Computed values

intermetallic Mg5Ag4 (space group I4/mmm) was studied in r²SCAN, where its ρλ along the worst axis equals 11.8 ×10⁻¹⁶ Ω m². La3Y (space group I4/mmm) was studied in r²SCAN, where its density of states at the Fermi level equals 1.63 per eV per atom. sodium lithium scandium chloride (Na2LiScCl6) (space group R3) was studied in HSE, where its calculated band-gap energy equals 5.62 eV. yttrium platinum phosphide (Y2Pt4P3) (space group I-4m2) was studied in r²SCAN, where its ε″ (interband, 3 eV) equals 15 and its ε″ (interband, 5 eV) equals 9.5. Within r2SCAN+rVV10, bismuth tin selenide (Bi6SnSe10) (space group R-3m) is found to have an average QTAIM charge of Bi of 1.10 e, an average QTAIM charge of Sn of 0.96 e and an average QTAIM charge of Se of -0.75 e. Within r2SCAN+rVV10, CeOBr2 (space group P21/m) is found to have an average QTAIM charge of Ce of 2.23 e, an average QTAIM charge of O of -1.11 e and an average QTAIM charge of Br of -0.56 e. ZrTiCo2Ir2Zn2 (space group P-4m2) was studied in r²SCAN, where its Zr 4d electron count per atom (filled states) equals 3.3, its occupied Zr 4d band centre relative to E_F equals -2.82 eV, its Ti 3d electron count per atom (filled states) equals 2.9, its occupied Ti 3d band centre relative to E_F equals -2.39 eV, its Co 3d electron count per atom (filled states) equals 7.9 and its occupied Co 3d band centre relative to E_F equals -1.82 eV. rubidium lanthanum copper oxide (RbLaCuO3) (space group C2/m) was studied in r2SCAN+U, where its closest Cu–O contact distance equals 1.93 angstrom, its closest La–O contact distance equals 2.44 angstrom and its closest Rb–O contact distance equals 2.86 angstrom. La4Rh3Si (space group Pmm2) was studied in r²SCAN, where its hyperbolic bandwidth equals 0.00 eV and its average interband dielectric loss factor ε″ over the 800–2500 nm band equals 36. Within r²SCAN, Pb4Sn2Sb2O13 (space group Imm2) is found to have an average QTAIM charge of Pb of 1.39 e, an average QTAIM charge of Sn of 2.61 e, an average QTAIM charge of Sb of 3.10 e and an average QTAIM charge of O of -1.31 e. ordered Hf0.75Zr0.25 (space group Imm2) was studied in r²SCAN, where its ρλ along the worst axis equals 15.5 ×10⁻¹⁶ Ω m². Within r²SCAN, ordered Sc2ZnGa0.5Al0.5 (space group R-3m) is found to have an elastic stiffness C11 of 176 GPa, an elastic stiffness C12 of 48.0 GPa, an elastic stiffness C13 of 26.4 GPa, an elastic stiffness C33 of 198 GPa, an elastic stiffness C44 of 45.1 GPa and an elastic stiffness C14 of -28.0 GPa. NbAlB4 (space group Immm) was studied in r²SCAN, where its unscreened intraband plasma energy equals 5.09 eV, its lowest principal unscreened plasma frequency equals 4.78 eV, its lowest plasmon frequency equals 21.68 eV, its opaque-surface solar absorptance α_sol equals 45 %, its visible light transmittance of a 10 nm film equals 30 % and its hyperbolic bandwidth equals 0.00 eV. Pd2CuAu6 (space group C2/m) was studied in r²SCAN, where its V/N equals 16.5 A^3/atom. Within r²SCAN, Y6Rh2Ag (space group Immm) is found to have a ρλ along the worst axis of 47.4 ×10⁻¹⁶ Ω m² and a spin polarization of the current of -14 %. Within r2SCAN+rVV10, sodium tin iodide (Na6SnI8) (space group Fm-3m) is found to have a V/N of 34.7 A^3/atom. Within r2SCAN+rVV10, C13H14O3 (space group P-1) is found to have a shear elastic modulus of 5.5 GPa, a Young's modulus of 14.4 GPa, a Poisson's ratio σ of 0.30, a density of 1.38 g/cm3, a K of 11.8 GPa and a universal elastic anisotropy (A_U) of 0.73. intermetallic SrPtIn (space group P-62m) was studied in r²SCAN, where its optical dielectric constant (real part, 633 nm) equals -7.2 and its imaginary part of the dielectric constant at a wavelength of 633 nm equals 15. sodium calcium chromium chloride (NaCa2CrCl8) (space group P2/m) was studied in r2SCAN+U+rVV10, where its electron DOS mass m_de equals 9.5 mₑ, its N_C (300 K) equals 7.4e+20 cm^-3, its energy difference from the first conduction band to the next with the same spin equals 0.19 eV, its hole effective mass equals 11 mₑ, its valence band DOS mass equals 10 mₑ and its VB effective density of states at 300 K equals 8.3e+20 cm^-3. CeIrSi3 (space group I4mm) was studied in r²SCAN, where its largest sphere-integrated spin magnetic moment equals 0.82 μB. KBS3 (space group P21/c) was studied in HSE, where its calculated minimum direct band gap equals 3.51 eV and its calculated fundamental gap including spin–orbit effects equals 3.41 eV. Within r²SCAN, intermetallic Mn3NiIr4 (space group Pmmm) is found to have a mean Mn Bader volume of 9.4 Å³, a mean Ni Bader volume of 10.2 Å³ and a mean Ir Bader volume of 17.0 Å³. Within r²SCAN, Ti2CrIr2AuAl2 (space group P-4m2) is found to have a logarithmic derivative of the magnetic moment with respect to volume of 4.22 and a K of 191 GPa. Within r²SCAN, SrScS2F (space group P4/mmm) is found to have an elastic stiffness C11 of 154 GPa, an elastic stiffness C12 of 49.9 GPa, an elastic stiffness C13 of 25.7 GPa, an elastic stiffness C33 of 196 GPa, an elastic stiffness C44 of 31.8 GPa and an elastic stiffness C66 of 47.3 GPa.